Simulation summary

compound  symmetry  case  functional  remark  result
Si(100)-p(2×2) (clean, buckled dimers)  -  Si atom (in C3H9Si; bonded to 3 C, and to Si of the surface) of the adsorbed product of the step SiMe3Cl → SiMe3* + Cl*, adsorbate coverage of 0.85 per nm²  PBEsol ΔSCF on r2SCAN+rVV10 geometries  not checked against measurements; the product may have lower forms  Si 2p3/2 binding energy shift relative to Si bonded to 3 C and one Cl in gas-phase SiMe3Cl -2.07 eV
reaction TiCpCl3(g) + 7/4 Si2H6(g) → TiSi2(s) + 3/2 SiCl2(g) + 5/2 C2H4(g) + 11/4 H2(g)  -  -  optB88-vdW//rev-vdW-DF2  this method missed its lab check, putting depositions too far uphill  E_elec(products) − E_elec(reactants) 2.59 eV; reaction free energy at 200 °C with each gas at 1 bar 0.17 eV; reaction free energy at 300 °C with each gas at 1 bar -0.34 eV; reaction free energy at 400 °C with each gas at 1 bar -0.85 eV
Au(110) substrate with a pseudomorphic Rh coating  -  -  DFT (PBEsol)  the same calculation in r2SCAN+rVV10 missed its lab check on wetting; two layers have merged into one denser, buckled layer  layer-resolved formation energy per atom, ML 3, relative to unstrained bulk metal 0.26 eV
gas-phase reaction Ir(C5Me5)(C2H4)2 → Ir(C5Me5)(C2H4) + C2H4  -  -  CCSD(T)//PBE0-D3(BJ)  not checked against measurements  bond-breaking enthalpy at 298 K 198.7 kJ mol⁻¹
the gas-phase dissociative ionization e⁻ + SiF(OMe)2 → SiF(OMe) + OCH3⁺ (rearranged) + 2 e⁻  -  -  PBE0-D3(BJ)//ωB97X-D3(BJ)  not checked against measurements  thermochemical reaction threshold ΔE(0 K) 10.13 eV
surface reaction HCHO_ads → CH2_ads + O_ads on single-crystal Mo(110)  -  -  harmonic transition-state theory on optB88-vdW//rev-vdW-DF2  the same calculation in rev-vdW-DF2 missed its lab check on barriers  log10 of the forward rate coefficient in s⁻¹ at 200 °C 9.5; log10 of the forward rate coefficient in s⁻¹ at 300 °C 10.1; log10 of the forward rate coefficient in s⁻¹ at 400 °C 10.6; log10 of the backward rate constant in site⁻¹ s⁻¹ at 300 °C and unit coverages -4.9; log10 γ at 300 °C, γ = reaction probability per gas-surface collision 0.0
trinickel silicide  Pm-3m  fluorine trapped by the nickel vacancy, F coordination: 1 Si + 2 Ni  RPBE on rescaled r2SCAN geometries  not checked against measurements  interstitial F–vacancy binding energy without zero-point correction (positive = attractive) 2.13 eV; vacancy trap binding energy for the fluorine interstitial (attraction positive, r2SCAN ZPVE included) 2.15 eV
reaction iPr-amd* → CH3CH(CH2)NC(CH3)NCH(CH3)CH3* + H* on Al-terminated θ-CuAl2(001)  -  iPr-amd: N,N'-diisopropylacetamidinate  rev-vdW-DF2  -  C-H separation at the saddle point for the dissociating bond 1.56 angstrom; magnitude of the TS imaginary frequency with the slab atoms held fixed 1238 cm⁻¹; q_ads(TS), net Bader charge -1.97 e; ZPE correction to Ea,fwd -0.19 eV